hydroxylated α-cristobalite SiO2(101) with 4.9 single silanols per nm², reaction O-SiH2(NEt2)* → O-SiH2(NHEt)* + CH2=CH2 (alkene elimination; following O-H* + SiH2(NEt2)2 → O-SiH2(NEt2)* + HNEt2; the grafted Si is bonded to one O of the surface), 1.63 nm² surface cell; rev-vdW-DF2//r2SCAN+rVV10 (remark: not checked against measurements); activation energy 1.93 eV; ΔE‡_rev (adsorbed products) 1.03 eV
dimer-reconstructed Si(100)-(2×1) surface with each dimer atom capped by one H, etch step (*Si)2(*SiH)SiH + HBr(g) → (*Si)2(*SiH)SiBr + H2(g) (HBr replacing H), 1.18 nm² surface cell; RPBE//r2SCAN+rVV10 (remark: r2SCAN+rVV10 missed its lab check on barriers); activation energy from the adsorbed state 1.30 eV; transition state energy with respect to the separated reactants 1.44 eV; barrier for the reverse step, starting from the adsorbed products 2.11 eV; maximum energy climb along the path through desorption, from any state to a later one 1.44 eV
fluorinated α-Al2O3(1-102), with 8.2 terminal F and 8.2 bridging F per nm², etch step *AlF3 + HCl(g) → *AlF3-Cl + H (on 1 O) (HCl splitting its H-Cl bond), 1.22 nm² surface cell; rev-vdW-DF2//r2SCAN+rVV10 (remark: not checked against measurements; a higher saddle may lie on the way; a lower path may exist; a surface atom is also pulled from its site; the saddle covers only a later part of the step; the surface is metastable, as it has a lower form); activation energy from the adsorbed state 2.13 eV; TS energy relative to isolated reactants 1.85 eV; effective barrier (largest energy rise from an earlier to a later state along the pathway) 2.13 eV
Si0.5Ge0.5(100)-(2×1):H (one H per dimer atom), etch step (*Ge)SiH3 → *GeH + SiH2(g) (SiH2 leaving; once the site has reacted with 2 H2), Si site with initial bond lengths Si–H 1.48, 1.48, 1.49 Å and Si–Ge 2.39 Å, 1.48 and 2.39 Å bonds cleaved, 1.22 nm² cell; RPBE//r2SCAN+rVV10 (remark: r2SCAN+rVV10 missed its lab check on barriers; a lower path may exist; may include the relief of strain in an etched pit; no saddle was found; one random arrangement of the alloy); activation energy 2.22 eV